First-principles data

crystal & symmetry & functional & result \\
\hline
LiNbFeSi & No. 216 & DFT-r2SCAN & E$_{form}$ -0.3 eV atom⁻¹ \\
NbRhPt$_4$ & No. 12 & DFT-r2SCAN & 46 component of the elastic stiffness tensor in Voigt notation -29.0 GPa \\
Bi$_2$FeO(SeO$_3$)$_2$Cl$_3$ & No. 11 & r²SCAN+U+rVV10 & E$_{form}$ -1.2 eV atom⁻¹ \\
CaMg$_5$Sb$_4$ & No. 164 & DFT-HSE06 & calculated minimum direct band gap 1.89 eV; calculated E$_{gap}$ with SO coupling 0.67 eV; calculated direct band gap with SOC 1.74 eV \\